Calculated properties

[r2SCAN] bixbyite yttrium(III) oxide, V(O)-Al(Y), charge -2, C1 symmetry, local vibrational mode: the highest of 2, mainly a stretch of O-Al (remark: its lab check passed, but had no case like this; may lie within the host's longitudinal optical band): isotope shift of the harmonic wavenumber (¹⁸O in place of ¹⁶O at an O 1.83 Å from the defect's Al) = -7.1 cm-1
[r2SCAN] theta-Al2O3 in C2/m, Hf on Al's site next to interstitial H, charge -1, Cs symmetry, local vibrational mode: the 2nd highest of 3: isotope shift of the harmonic wavenumber (D in place of the defect's H) = -408.5 cm-1, harmonic H/D wavenumber ratio (D in place of the defect's H) = 1.378
[r2SCAN] 3C-silicon carbide in F4̄3m, #216, C(Si)-C(Si), 3C polytype, charge +1, Cs symmetry, local vibrational mode: the 4th highest of 5, in a phonon gap (remark: its lab check passed, but had no case like this): isotope shift of the harmonic wavenumber (¹³C in place of ¹²C at both of the defect's C) = -3.9 cm-1
[r2SCAN] zincblende indium(III) phosphide, Hᵢ-Mg(In), charge 0, C3v symmetry, local vibrational mode: the 2nd highest of 8, shared by the defect's H and Mg, 2-fold degenerate (remark: the cell may be too small): isotope shift of the harmonic wavenumber (D in place of the defect's H) = -10.7 cm-1, harmonic H/D wavenumber ratio (D in place of the defect's H) = 1.026, isotope shift of the harmonic wavenumber (²⁶Mg in place of ²⁴Mg at the defect's Mg) = -5.3 cm-1
[r2SCAN] wurtzite gallium(III) nitride in P6₃mc, #186, Mg(Ga)-Fe(Ga), charge -1, Cs symmetry, local vibrational mode: the highest of 3, in a phonon gap (remark: its lab check passed, but had no case like this): isotope shift of the harmonic wavenumber (²⁶Mg in place of ²⁴Mg at the defect's Mg) = -5.7 cm-1
[r2SCAN] ZB gallium(III) arsenide, Hᵢ-O(As), charge 0, C3v symmetry, local vibrational mode: the 2nd highest of 4, shared by the defect's O and H, 2-fold degenerate (remark: the cell may be too small): isotope shift of the harmonic wavenumber (¹⁸O in place of ¹⁶O at the defect's O) = -4.3 cm-1
[r2SCAN] 2H-MoS2 in P63/mmc, Cl on S's site next to O on S's site, 2H polytype, at the measured lattice, charge 0, Cs symmetry, local vibrational mode: the highest of 3, mainly a stretch of Mo-O: isotope shift of the harmonic wavenumber (¹⁸O in place of ¹⁶O at the defect's O) = -23.0 cm-1
[r2SCAN] MgO in Fm-3m, B on Mg's site next to a vacancy of Mg, charge -1, Cs symmetry, local vibrational mode: the 4th highest of 4 (remark: its lab check passed, but had no case like this; may lie within the host's longitudinal optical band): isotope shift of the harmonic wavenumber (¹⁰B in place of ¹¹B at the defect's B) = 19.6 cm-1
[r2SCAN] wurtzite aluminum nitride, Si(Al)-B(Al), charge +1, C1 symmetry, local vibrational mode: the 3rd highest of 4, mostly of atoms other than the defect's B and Si, in a phonon gap (remark: its lab check passed, but had no case like this): isotope shift of the harmonic wavenumber (¹⁵N in place of ¹⁴N at an N 1.55 Å from the defect's B) = -5.5 cm-1
[r2SCAN] diamond-cubic germanium in Fd3̄m, #227, Liᵢ-Sn(Ge), at the measured lattice, charge +1, C2v symmetry, local vibrational mode: the 3rd highest of 3: isotope shift of the harmonic wavenumber (⁶Li in place of ⁷Li at the defect's Li) = 23.1 cm-1
[r2SCAN] zinc-blende SiGe in F-43m, B on Ge's site next to interstitial O, an ordered alloy, charge -1, Cs symmetry, local vibrational mode: the 10th highest of 11, in a phonon gap (remark: its lab check passed, but had no case like this): isotope shift of the harmonic wavenumber (¹⁸O in place of ¹⁶O at the defect's O) = -0.4 cm-1, isotope shift of the harmonic wavenumber (¹⁰B in place of ¹¹B at the defect's B) = 1.5 cm-1, isotope shift of the harmonic wavenumber (³⁰Si in place of ²⁸Si at a Si 2.11 Å from the defect's B) = -2.7 cm-1
[r2SCAN] tetragonal strontium titanium oxide in I4/mcm, #140, Hᵢ-Mg(Ti), charge -1, Cs symmetry, local vibrational mode: the highest of 3, mainly a stretch of O-H (remark: the perfect host has unstable modes in r2SCAN; rough, as the stretch pulls hard on its neighbours): isotope shift of the harmonic wavenumber (D in place of the defect's H) = -946.6 cm-1, harmonic H/D wavenumber ratio (D in place of the defect's H) = 1.373, isotope shift of the harmonic wavenumber (¹⁸O in place of ¹⁶O at an O 0.97 Å from the defect's H) = -11.6 cm-1
[r2SCAN] zinc-blende GaP in F-43m, Mg on Ga's site next to O on P's site, charge -2, Cs symmetry, local vibrational mode: the highest of 4: isotope shift of the harmonic wavenumber (¹⁸O in place of ¹⁶O at the defect's O) = -28.7 cm-1
[r2SCAN] 2H-tungsten diselenide in P6₃/mmc, #194, Hᵢ-O(Se), 2H polytype, at the measured lattice, charge +1, C3v symmetry, local vibrational mode: the highest of 4, mainly a stretch of O-H: isotope shift of the harmonic wavenumber (D in place of the defect's H) = -984.5 cm-1, harmonic H/D wavenumber ratio (D in place of the defect's H) = 1.373, isotope shift of the harmonic wavenumber (¹⁸O in place of ¹⁶O at the defect's O) = -12.0 cm-1
[r2SCAN] bixbyite indium sesquioxide in Ia3̄, #206, Oᵢ-Mo(In), charge 0, C1 symmetry, local vibrational mode: the highest of 6 (remark: its lab check passed, but had no case like this): isotope shift of the harmonic wavenumber (¹⁸O in place of ¹⁶O at the defect's O) = -26.4 cm-1, isotope shift of the harmonic wavenumber (¹⁸O in place of ¹⁶O at an O 2.39 Å from the defect's O) = -6.4 cm-1
[r2SCAN] cubic calcium fluoride in Fm3̄m, #225, Hᵢ, charge +1, D2h symmetry, local vibrational mode: the highest of 3, an asymmetric F-H-F stretch (remark: rough, as the stretch pulls hard on its neighbours): isotope shift of the harmonic wavenumber (D in place of the defect's H) = -467.1 cm-1, harmonic H/D wavenumber ratio (D in place of the defect's H) = 1.384